Simulation summary

We ran r2SCAN+rVV10 on Ca₃SnBr₈ in R3̄m and found that its closest Ca–Br contact distance is 2.90 Å and its closest Sn–Br contact distance is 2.97 Å.

When LaRhTl in P6̄2m is calculated with DFT-r2SCAN, the closest Rh–Tl contact distance is 2.83 Å and the closest La–Rh contact distance is 3.11 Å.

We ran r2SCAN+rVV10 on K2NaNpBr8 in P2/m and found that its closest Np–Br contact distance is 2.75 Å, its Br–Br nearest-neighbor distance is 2.85 Å, its closest Na–Br contact distance is 2.94 Å and its closest K–Br contact distance is 3.20 Å.

We ran r2SCAN+rVV10 on Cs₄InBr₆ in P4/mnc and found that its closest In–Br contact distance is 2.84 Å and its closest Cs–Br contact distance is 3.56 Å.

We ran r2SCAN+rVV10 on RbNa₂NpI₆ in R3 and found that its closest Np–I contact distance is 3.13 Å, its closest Na–I contact distance is 3.15 Å and its closest Rb–I contact distance is 3.52 Å.

When Nb₂AuAl in I4/mmm is calculated with DFT-r2SCAN, the closest Au–Al contact distance is 2.75 Å and the Nb–Nb nearest-neighbor distance is 2.75 Å.

We ran r2SCAN+rVV10 on Tl3PaPu3Se8 in R-3m and found that its closest Pa–Se contact distance is 2.86 Å, its closest Pu–Se contact distance is 2.91 Å and its closest Tl–Se contact distance is 3.30 Å.

When SmNiAs in P6̄m2 is calculated with DFT-r2SCAN, the closest Ni–As contact distance is 2.34 Å and the closest Sm–Ni contact distance is 3.08 Å.

When Zr₅CN₄ in I4/m is calculated with DFT-r2SCAN, the closest Zr–C contact distance is 2.28 Å and the closest Zr–N contact distance is 2.29 Å.

When SrPdSi in P21/c is calculated with DFT-r2SCAN, the closest Pd–Si contact distance is 2.36 Å and the closest Sr–Pd contact distance is 3.05 Å.

We ran DFT-r2SCAN on V₄W₃Ru₂ in P3̄m1 and found that its closest V–Ru contact distance is 2.58 Å and its closest V–W contact distance is 2.62 Å.

We ran DFT-r2SCAN on CaMg₂Cu in P4/nmm and found that its closest Mg–Cu contact distance is 2.75 Å and its closest Ca–Cu contact distance is 3.08 Å.

When BaCuSiTe₃ in Pc is calculated with r2SCAN+rVV10, the Si–Si nearest-neighbor distance is 2.35 Å, the closest Si–Te contact distance is 2.52 Å, the closest Cu–Te contact distance is 2.56 Å, the closest Ba–Cu contact distance is 3.34 Å and the closest Ba–Te contact distance is 3.44 Å.

When W₂Mo₃ in I4/mmm is calculated with DFT-r2SCAN, the closest W–Mo contact distance is 2.73 Å.

When PbTiOF4 in Pbcm is calculated with r2SCAN+rVV10, the closest Ti–O contact distance is 1.84 Å, the closest Ti–F contact distance is 1.88 Å and the closest Pb–F contact distance is 2.38 Å.

When Ti₂MoTc₃ in P4/mmm is calculated with DFT-r2SCAN, the closest Ti–Tc contact distance is 2.66 Å and the closest Mo–Tc contact distance is 2.67 Å.